| Crystal | Space group | Case | Method | Result |
|---|---|---|---|---|
| TaN | P-6m2 | P migration by the interstitial mechanism, at rest P takes a site of N and pushes that atom out, at the highest saddle for diffusion in three dimensions, P next to 2 N and 3 Ta | r2SCAN meta-GGA | q_Bader(P) 0.40 e; phosphorus atomic volume V from Bader partitioning 10.3 Å^3 |
| zinc-blende GaP | F-43m | Cd on Ga's site next to interstitial H, charge 0, atom: P with 1 H at 1.40 Å and 3 Ga at 2.36 Å, 1.4 Å from the defect | r2SCAN meta-GGA | ground-state q_Bader(P) -0.06 e; P Bader charge variation ΔQ with respect to the perfect lattice 0.74 e |
| diamond-cubic germanium | - | complex of indium at a substitutional site and phosphorus at a substitutional site (In_Ge–P_Ge), at the measured lattice, charge 0, atom: P with 3 Ge at 2.39 Å and 1 In at 2.56 Å, part of the defect | r2SCAN meta-GGA | ground-state q_Bader(P) -0.67 e |